First-principles data

Task: estimate the r²SCAN result for the H interstitial at the (011) twin boundary of MnP-type NiSi (segregant areal density 3.01 nm^-2).
Answer: shortest H-Ni contact 1.65 Å, shortest H-Si contact 1.83 Å, net Bader charge of the H solute atom -0.33 e and grain boundary expansion relative to the clean boundary, measured along the boundary normal 0.10 Å